Relaxed structures from a DFT study of interstitial Li at the As core of the 90° Shockley partial in GaAs (F-43m)

They can include metastable forms and reference structures, such as a clean host or a free molecule. Learned potentials proposed many of the starting structures, and made any amorphous part.

The defect in the dipole's cell (As288Ga288Li, charge +1), relaxed in r2SCAN:
577
Lattice="19.6274 -19.6999 0.0151 21.968 19.6999 -0.0305 0 0 16.0337" pbc="T T T"
As 20.431 -16.825 0.01
Ga 22.724 -15.998 0.011
As 15.683 -13.528 0.011
As 22.624 -13.541 0.008
Ga 18.008 -12.707 0.012
As 10.983 -10.243 0.022
As 17.971 -10.248 0.009
As 24.878 -10.24 0.001
Ga 20.292 -9.435 0.007
As 20.324 -6.977 0.008
As 27.2 -6.997 0.002
Ga 22.64 -6.159 0.005
Ga 29.505 -6.219 0.022
Ga 8.596 -6.111 0.018
Ga 15.707 -6.137 0.002
As 29.568 -3.755 0.026
As 8.503 -3.657 0.018
As 22.757 -3.697 0.003
Ga 3.809 -2.864 0.015
Ga 18.191 -2.868 0.002
Ga 25.074 -2.882 0.001
As 18.533 -0.423 0.002
Ga 1.105 0.416 0.021
As 35.451 2.825 0.008
As 21.139 2.872 -0.003
As 28.168 2.861 -0.015
As 14.36 2.998 -0.009
Ga 16.64 3.749 0
Ga 23.462 3.716 -0.005
Ga 37.767 3.716 -0.013
As 30.601 6.13 0.034
As 16.71 6.184 0.006
As 23.577 6.167 -0.002
Ga 19.001 6.991 -0.002
Ga 25.902 6.986 0.004
Ga 32.948 6.972 0.004
As 12.133 9.404 -0.012
As 19.022 9.437 0.003
As 25.945 9.443 -0.001
Ga 14.428 10.198 0.026
Ga 21.316 10.266 -0.006
Ga 28.27 10.27 0.012
As 21.279 12.72 -0.01
As 28.245 12.731 -0.005
Ga 16.687 13.46 -0.009
Ga 23.581 13.546 -0.012
As 23.471 16 -0.022
Ga 18.85 16.797 -0.021
As 3.445 -0.415 0.078
Ga 7.907 0.396 0.059
Ga 30.61 3.661 0.128
As 14.404 12.639 0.068
Ga 31.876 -3.021 0.213
Ga 13.888 0.616 0.269
As 32.431 -0.629 0.724
Ga 11.643 0.607 1.303
As 34.723 -0.615 1.744
Ga 12.181 -6.045 1.944
As 12.242 -3.565 1.853
Ga 24.309 0.426 1.95
As 10.97 2.928 1.896
Ga 8.704 7.004 1.946
As 16.983 -16.814 2.011
Ga 19.29 -15.983 2.015
As 19.172 -13.532 2.013
As 26.046 -13.509 1.989
Ga 14.481 -12.736 2.017
Ga 21.479 -12.716 2.01
As 14.47 -10.256 2.01
As 21.44 -10.261 2.008
As 28.306 -10.264 1.99
Ga 30.615 -9.519 2.002
Ga 9.819 -9.38 2.031
Ga 16.806 -9.429 2.015
Ga 23.742 -9.438 2.008
As 30.607 -7.089 2.011
As 16.842 -6.962 2.02
As 23.768 -6.985 2.007
As 9.83 -6.891 2.017
Ga 19.179 -6.152 2.014
Ga 26.072 -6.185 2.004
As 5.023 -3.667 2.027
As 19.305 -3.692 2.019
As 26.163 -3.725 2.004
Ga 35.107 -3.037 2.008
Ga 21.639 -2.861 2.006
Ga 28.464 -2.949 2.023
Ga 14.686 -2.807 1.98
As 28.794 -0.488 1.967
As 21.963 -0.411 1.988
Ga 17.5 0.411 2.032
Ga 39.274 0.433 1.972
As 4.237 2.871 2
As 17.716 2.868 2.005
As 24.625 2.873 1.989
Ga 34.169 3.589 2.011
Ga 6.493 3.75 1.961
Ga 20.015 3.701 2.005
Ga 26.98 3.691 2.046
Ga 13.212 3.815 1.969
As 34.106 6.084 1.997
As 13.27 6.234 2.002
As 20.126 6.155 2.003
As 27.087 6.151 2
Ga 15.573 6.98 2.01
Ga 22.429 6.992 2.004
As 15.58 9.416 2.026
As 22.469 9.448 2.001
As 29.462 9.442 2.016
Ga 17.868 10.238 2.008
Ga 24.782 10.277 2.002
As 17.83 12.686 2.007
As 24.759 12.735 1.996
Ga 20.114 13.523 1.996
Ga 27.077 13.574 2.002
As 20.003 15.977 1.984
Ga 22.283 16.817 1.981
As 21.956 19.273 1.985
Ga 32.89 -6.31 2.114
Ga 7.345 -2.79 2.064
As 15.211 -0.398 2.061
Ga 4.646 0.423 2.066
Ga 29.435 6.96 2.051
As 32.856 -3.876 2.238
As 7.029 -0.338 2.203
As 31.72 2.773 2.153
Ga 31.038 0.397 2.455
As 11.756 -0.361 3.634
Ga 11.193 -2.748 3.914
As 38.075 -0.429 3.913
Ga 27.64 0.4 3.915
Ga 35.697 0.418 3.881
Ga 9.858 3.796 3.925
As 9.846 6.228 3.942
As 20.44 -16.823 4.018
Ga 22.733 -15.996 4.022
As 15.68 -13.538 4.015
As 22.619 -13.546 4.015
Ga 18.005 -12.715 4.015
Ga 24.911 -12.726 4.009
As 10.984 -10.254 4.027
As 17.974 -10.257 4.014
As 24.866 -10.279 4.009
Ga 27.161 -9.486 3.999
Ga 13.309 -9.38 4.006
Ga 20.294 -9.441 4.013
As 27.158 -7.051 4.008
As 20.328 -6.984 4.012
As 13.326 -6.894 3.984
Ga 29.467 -6.345 4.014
Ga 22.64 -6.158 4.009
Ga 15.683 -6.106 4.022
Ga 8.674 -5.995 4.028
As 29.462 -3.927 4.007
As 36.236 -3.769 4.031
As 22.758 -3.701 4.006
As 15.779 -3.641 4.031
As 8.7 -3.49 4.032
Ga 3.783 -2.875 4.019
Ga 25.07 -2.881 4.003
Ga 18.16 -2.848 4.02
As 3.441 -0.422 4.018
As 25.344 -0.426 3.978
Ga 1.126 0.422 3.995
Ga 14.054 0.395 4.048
Ga 20.866 0.422 4.028
As 28.154 2.824 4.033
As 14.285 2.868 3.957
As 21.152 2.873 4.004
As 35.421 2.861 3.996
As 7.574 2.995 3.99
Ga 16.579 3.681 4.003
Ga 23.478 3.709 4.002
Ga 37.761 3.705 3.978
As 16.68 6.136 4.012
As 23.593 6.169 4.001
Ga 12.136 7.01 4.004
Ga 18.977 6.961 4.006
Ga 25.919 6.996 4.006
Ga 32.945 6.956 4.01
As 12.129 9.438 4.011
As 19.009 9.413 4.007
As 25.968 9.463 4.001
Ga 14.437 10.189 4.038
Ga 21.304 10.252 4.005
Ga 28.299 10.311 4.012
As 21.27 12.707 4
As 28.306 12.792 4
Ga 16.687 13.479 4.018
Ga 23.57 13.534 3.997
As 23.454 15.988 3.987
Ga 18.851 16.818 3.98
As 18.522 -0.405 4.077
Ga 30.572 3.624 4.139
As 30.599 6.106 4.075
As 14.422 12.619 4.078
Ga 31.671 -3.049 4.24
Ga 8.069 0.607 4.289
As 31.155 -0.642 4.769
Ga 10.308 0.597 5.328
As 28.854 -0.628 5.766
As 34.778 -0.479 5.926
Ga 39.251 0.421 5.928
As 10.94 2.919 5.906
As 16.962 -16.823 6.015
Ga 19.276 -15.995 6.02
As 19.163 -13.54 6.022
As 26.044 -13.507 6.026
Ga 14.515 -12.694 6.018
Ga 21.473 -12.724 6.021
As 21.433 -10.268 6.019
As 28.308 -10.265 6.003
As 14.488 -10.229 6.006
Ga 30.609 -9.492 6.031
Ga 9.819 -9.384 6.03
Ga 16.821 -9.42 6.016
Ga 23.734 -9.448 6.011
As 30.604 -7.06 6.04
As 16.857 -6.961 6.011
As 23.755 -6.997 6.015
As 9.829 -6.896 6.029
Ga 19.19 -6.151 6.015
Ga 26.059 -6.21 6.013
Ga 12.177 -6.047 6.008
As 26.127 -3.761 6.013
As 4.998 -3.696 6.015
As 19.317 -3.696 6.01
As 12.23 -3.562 6.006
Ga 28.424 -3.033 5.989
Ga 21.651 -2.865 6.012
Ga 35.079 -2.945 6.017
Ga 7.305 -2.809 6.015
As 21.987 -0.418 6.02
Ga 24.3 0.439 6
As 4.233 2.876 6.014
As 17.695 2.864 6.013
As 24.618 2.884 6.009
Ga 13.231 3.708 5.971
Ga 20.009 3.689 6.006
Ga 26.969 3.706 6.001
Ga 34.24 3.699 6.035
Ga 6.499 3.752 6.019
As 20.121 6.147 6.009
As 13.256 6.158 5.992
As 27.077 6.165 6.013
As 34.159 6.16 6.01
Ga 8.709 6.995 5.964
Ga 15.552 6.954 6.017
Ga 22.428 6.98 6.005
Ga 29.418 6.984 6.048
As 15.573 9.397 6.038
As 22.466 9.437 6.006
As 29.457 9.458 6.022
Ga 17.866 10.218 6.011
Ga 24.78 10.261 6.005
As 17.838 12.665 6.01
As 24.749 12.719 5.999
Ga 20.114 13.529 6.002
Ga 27.064 13.552 5.997
As 20.004 15.987 5.988
Ga 22.287 16.827 5.989
As 21.974 19.286 5.965
Ga 32.898 -6.297 6.092
Ga 14.641 -2.779 6.058
As 6.748 -0.401 6.095
Ga 4.469 0.413 6.055
Ga 17.323 0.42 6.073
As 31.912 2.829 6.149
As 32.868 -3.86 6.17
As 14.931 -0.331 6.198
Ga 32.554 0.446 6.454
As 10.198 -0.388 7.638
Ga 10.815 -2.773 7.914
As 25.506 -0.423 7.938
Ga 27.894 0.416 7.892
Ga 35.933 0.392 7.88
Ga 9.873 3.766 7.926
As 20.432 -16.825 8.027
Ga 22.724 -15.997 8.028
As 15.684 -13.527 8.025
As 22.624 -13.54 8.025
Ga 18.008 -12.706 8.028
Ga 24.907 -12.683 8.018
As 10.983 -10.243 8.037
As 17.973 -10.247 8.025
As 24.879 -10.239 8.018
Ga 13.319 -9.408 8.014
Ga 20.293 -9.434 8.024
Ga 27.183 -9.445 8.007
As 20.326 -6.975 8.024
As 27.201 -6.995 8.018
As 13.357 -6.938 7.991
Ga 22.642 -6.155 8.021
Ga 29.504 -6.21 8.037
Ga 8.595 -6.11 8.034
Ga 15.707 -6.136 8.018
As 36.228 -3.796 8.003
As 8.503 -3.656 8.034
As 15.833 -3.681 8.013
As 22.764 -3.694 8.019
As 29.562 -3.75 8.031
Ga 3.809 -2.864 8.031
Ga 18.191 -2.867 8.019
Ga 25.081 -2.867 8.01
As 18.534 -0.423 8.018
As 38.226 -0.436 7.964
Ga 1.105 0.416 8.038
Ga 20.851 0.423 8.001
As 35.451 2.83 8.014
As 7.629 2.877 8
As 21.14 2.872 8.014
As 28.192 2.855 7.974
As 14.359 2.997 8.008
Ga 16.64 3.749 8.017
Ga 23.465 3.713 8.007
Ga 37.764 3.717 8.002
As 30.605 6.115 8.043
As 9.84 6.2 7.963
As 16.71 6.184 8.022
As 23.579 6.166 8.014
Ga 12.138 6.972 7.993
Ga 19.001 6.991 8.015
Ga 25.905 6.984 8.015
Ga 32.944 6.971 8.012
As 12.133 9.404 8.005
As 19.022 9.437 8.019
As 25.946 9.442 8.015
Ga 14.428 10.197 8.042
Ga 21.316 10.267 8.01
Ga 28.27 10.272 8.024
As 21.279 12.721 8.007
As 28.245 12.732 8.01
Ga 16.687 13.461 8.007
Ga 23.581 13.546 8.004
As 23.471 16 7.995
Ga 18.849 16.799 7.995
As 3.445 -0.414 8.095
Ga 7.907 0.397 8.075
Ga 30.59 3.633 8.092
As 14.404 12.638 8.082
Ga 31.87 -3.021 8.228
Ga 13.887 0.616 8.286
As 32.433 -0.63 8.734
Ga 11.643 0.607 9.32
As 34.724 -0.617 9.755
As 12.242 -3.565 9.869
Ga 24.32 0.424 9.943
As 10.97 2.928 9.912
As 16.985 -16.814 10.025
Ga 19.291 -15.983 10.032
As 19.173 -13.531 10.029
As 26.045 -13.509 10.006
Ga 14.482 -12.735 10.031
Ga 21.48 -12.715 10.027
As 14.471 -10.255 10.026
As 21.441 -10.26 10.025
As 28.306 -10.264 10.006
Ga 30.615 -9.518 10.019
Ga 9.82 -9.378 10.044
Ga 16.807 -9.428 10.031
Ga 23.743 -9.437 10.025
As 30.606 -7.088 10.025
As 16.843 -6.961 10.037
As 23.769 -6.984 10.023
As 9.83 -6.89 10.033
Ga 19.18 -6.152 10.03
Ga 26.073 -6.182 10.019
Ga 12.181 -6.044 9.96
As 5.023 -3.667 10.044
As 19.307 -3.691 10.035
As 26.165 -3.722 10.015
Ga 35.11 -3.037 10.022
Ga 21.641 -2.859 10.018
Ga 28.466 -2.939 10.028
Ga 14.686 -2.807 9.997
As 28.796 -0.478 9.957
As 21.97 -0.41 10.001
Ga 17.5 0.411 10.048
Ga 39.274 0.433 9.986
As 4.237 2.87 10.016
As 17.716 2.868 10.021
As 24.629 2.873 10.004
Ga 34.172 3.59 10.014
Ga 6.493 3.75 9.978
Ga 20.016 3.701 10.02
Ga 26.984 3.689 9.968
Ga 13.212 3.815 9.986
As 34.108 6.085 10.007
As 13.27 6.234 10.019
As 20.126 6.155 10.02
As 27.088 6.15 10.017
Ga 8.704 7.004 9.963
Ga 15.573 6.98 10.027
Ga 22.43 6.992 10.017
Ga 29.434 6.966 10.042
As 15.58 9.416 10.042
As 22.47 9.448 10.017
As 29.462 9.446 10.028
Ga 17.868 10.238 10.024
Ga 24.782 10.276 10.017
As 17.83 12.686 10.023
As 24.759 12.735 10.012
Ga 20.114 13.523 10.012
Ga 27.077 13.574 10.018
As 20.003 15.977 9.999
Ga 22.283 16.817 9.997
As 21.957 19.273 10.002
Ga 32.891 -6.315 10.129
Ga 7.345 -2.79 10.081
As 15.211 -0.398 10.077
Ga 4.647 0.423 10.082
As 31.724 2.769 10.135
As 32.86 -3.881 10.246
As 7.029 -0.338 10.22
Ga 31.039 0.394 10.459
As 11.756 -0.361 11.651
Ga 11.193 -2.748 11.93
As 38.078 -0.43 11.929
Ga 27.63 0.389 11.895
Ga 35.7 0.413 11.888
Ga 9.858 3.796 11.941
As 20.44 -16.823 12.034
Ga 22.734 -15.996 12.038
As 15.681 -13.538 12.031
As 22.62 -13.545 12.032
Ga 18.007 -12.715 12.032
Ga 24.911 -12.726 12.025
As 17.974 -10.257 12.03
As 24.866 -10.279 12.026
As 10.987 -10.247 12.043
Ga 27.161 -9.486 12.016
Ga 13.313 -9.377 12.021
Ga 20.294 -9.441 12.029
As 20.328 -6.983 12.028
As 27.158 -7.05 12.023
As 13.327 -6.892 12
Ga 29.467 -6.347 12.029
Ga 22.641 -6.158 12.025
Ga 15.685 -6.105 12.038
Ga 8.674 -5.995 12.044
As 29.463 -3.924 12.016
As 36.237 -3.771 12.046
As 22.758 -3.7 12.021
As 15.78 -3.64 12.048
As 8.7 -3.49 12.049
Ga 3.783 -2.876 12.036
Ga 25.07 -2.883 12.012
Ga 18.162 -2.848 12.035
As 3.441 -0.422 12.035
As 25.336 -0.424 11.989
Ga 1.126 0.422 12.011
Ga 20.868 0.422 12.038
As 28.141 2.848 12.022
As 14.285 2.868 11.974
As 21.152 2.873 12.02
As 35.425 2.857 12
As 7.573 2.995 12.007
Ga 16.579 3.682 12.019
Ga 23.477 3.712 12.01
Ga 37.767 3.706 11.993
As 16.68 6.136 12.029
As 9.846 6.228 11.959
As 23.592 6.17 12.017
Ga 12.136 7.01 12.02
Ga 18.977 6.961 12.022
Ga 25.917 6.997 12.017
Ga 32.959 6.966 12.018
As 12.129 9.438 12.027
As 19.009 9.413 12.024
As 25.968 9.463 12.017
Ga 21.304 10.252 12.021
Ga 28.298 10.31 12.026
As 21.27 12.707 12.016
As 28.306 12.791 12.017
Ga 16.688 13.477 12.035
Ga 23.57 13.534 12.013
As 23.454 15.987 12.003
Ga 18.852 16.817 11.996
As 18.523 -0.405 12.092
Ga 14.054 0.395 12.064
Ga 30.606 3.688 12.087
As 30.601 6.146 12.083
Ga 14.437 10.187 12.055
As 14.422 12.618 12.095
Ga 31.68 -3.071 12.251
Ga 8.069 0.606 12.306
As 31.166 -0.652 12.779
Ga 10.308 0.597 13.345
As 28.84 -0.66 13.77
As 34.79 -0.482 13.94
Ga 39.252 0.42 13.944
As 10.94 2.919 13.923
As 16.962 -16.824 14.032
Ga 19.277 -15.995 14.037
As 19.163 -13.54 14.039
As 26.044 -13.507 14.043
Ga 14.519 -12.695 14.035
Ga 21.473 -12.725 14.038
As 21.432 -10.269 14.036
As 28.308 -10.266 14.02
As 14.487 -10.229 14.023
Ga 30.61 -9.494 14.048
Ga 9.821 -9.383 14.047
Ga 16.822 -9.421 14.033
Ga 23.734 -9.45 14.028
As 16.856 -6.962 14.028
As 23.753 -6.998 14.032
As 9.829 -6.896 14.046
Ga 19.19 -6.152 14.031
Ga 26.057 -6.216 14.03
Ga 12.178 -6.047 14.025
As 26.116 -3.764 14.03
As 4.998 -3.697 14.032
As 19.316 -3.697 14.027
As 12.23 -3.562 14.023
Ga 28.423 -3.087 14.018
Ga 35.083 -2.951 14.034
Ga 21.65 -2.867 14.027
Ga 7.305 -2.81 14.032
As 21.981 -0.418 14.035
Ga 24.291 0.441 14.008
Li 29.511 1.824 14.013
As 4.233 2.876 14.031
As 17.695 2.864 14.029
As 24.609 2.885 14.025
Ga 13.231 3.708 13.988
Ga 20.009 3.689 14.021
Ga 26.947 3.72 14.016
Ga 34.291 3.707 14.047
Ga 6.499 3.752 14.036
As 20.12 6.147 14.026
As 13.256 6.158 14.008
As 27.074 6.172 14.031
As 34.156 6.162 14.027
Ga 8.709 6.994 13.981
Ga 15.553 6.954 14.034
Ga 22.427 6.981 14.021
As 22.466 9.437 14.023
As 29.457 9.461 14.04
Ga 17.866 10.218 14.028
Ga 24.779 10.262 14.021
As 17.838 12.665 14.027
As 24.749 12.719 14.016
Ga 20.115 13.528 14.018
Ga 27.065 13.551 14.014
As 20.004 15.987 14.005
Ga 22.287 16.826 14.006
As 21.974 19.286 13.981
As 30.604 -7.061 14.057
Ga 32.899 -6.301 14.109
Ga 14.642 -2.779 14.074
As 6.748 -0.402 14.112
Ga 4.469 0.413 14.072
Ga 17.324 0.42 14.089
Ga 29.415 6.99 14.068
As 15.573 9.396 14.055
As 32.87 -3.863 14.189
As 14.932 -0.331 14.215
As 31.922 2.846 14.175
Ga 32.572 0.431 14.478
As 10.198 -0.388 15.655
Ga 10.815 -2.773 15.93
Ga 35.935 0.387 15.902
Ga 9.873 3.766 15.943
Ga 24.907 -12.684 16.035
Ga 13.32 -9.409 16.032
Ga 27.183 -9.447 16.024
As 13.357 -6.938 16.008
As 36.228 -3.796 16.022
As 15.833 -3.682 16.03
As 25.466 -0.431 15.959
As 38.229 -0.437 15.982
Ga 20.85 0.424 16.019
Ga 27.827 0.391 15.98
As 7.629 2.877 16.017
As 9.841 6.2 15.979
Ga 12.138 6.972 16.01
